DFT results

## β-digallium triselenide, -2.25% biaxial strain parallel to (001), zero out-of-plane strain
DFT (PBEsol) results
computed E<sub>g</sub> (direct): 1.102 eV
observed: unstrained Ga2Se3 (β, Cc): band gap 1.98 eV (300 K, electrical)

## rhombohedral ordered K<sub>0.5</sub>Li<sub>0.5</sub>NbO<sub>3</sub> (No. 155)
mBJ results
computed E<sub>g</sub> (direct): 2.717 eV

## rhombohedral zinc metastannate (ZnSnO<sub>3</sub>) (No. 161)
hybrid DFT (HSE06) results
computed E<sub>g</sub> (direct): 2.725 eV
observed: band gap 3.4 eV

## orthorhombic AlBAs<sub>2</sub> (No. 25)
GLLB-SC results
computed E<sub>g</sub> (direct): 1.182 eV